Computed values

compound	space group	system	method	remark	result
Sr$_4$ONH$_2$	R-3m	-	r2SCAN+rVV10	-	ΔH$_f$ -1.17 eV per atom
Pd$_2$AgZn	I4/mmm	spin-orbit: if heavy	r2SCAN	relaxed again into space group Fm-3m	r2SCAN electron-phonon resistivity at 300 K in the lowest-resistivity direction, including any SOC correction 3.24 μΩ-cm; resistivity anisotropy ρ$_{max}$/ρ$_{min}$ (r2SCAN, with any spin-orbit correction) 1.00; ρ$_{ph}$(77 K) from Ziman's formula (r2SCAN, with any SOC correction) 0.63 μΩ-cm; temperature coefficient of the phonon-limited resistivity at 300 K (r2SCAN, with any spin-orbit correction) 0.349 % per K; electron momentum relaxation time at 300 K (Drude model) 43.2 fs; ħω_p (r²SCAN) 5.91 eV
BiCuO2	Pbca	temperature: 300	Boltzmann equation in PET-MAD, on a structure that the potential relaxed and DFT didn't	-	mean phonon thermal conductivity κ$_{ph}$ at 300 K from the Peierls-Boltzmann equation with a learned interatomic potential 2.70 W/m-K; MLIP-BTE lattice thermal conductivity κ$_L$ in the best-conducting direction at 300 K 3.96 W/m-K; lattice contribution to the thermal conductivity at 300 K, minimized over direction (Boltzmann equation, ML interatomic potential) 1.98 W/m-K; max/min LTC anisotropy at 300 K (MLIP-BTE) 1.99; direction-averaged LTC in the isotopically pure limit at 300 K (MLP-based phonon BTE) 2.72 W/m-K; phonon ⟨Γ/ω⟩ at 300 K (MLIP, BTE) 3.00 %
K$_2$Ba$_2$Mg$_7$Ga$_4$F$_{24}$	Fd-3m	-	r2SCAN, at 300 K with vibrations	-	phonon-corrected volume V at 300 K from the r2SCAN meta-GGA 13.79 Å^3/atom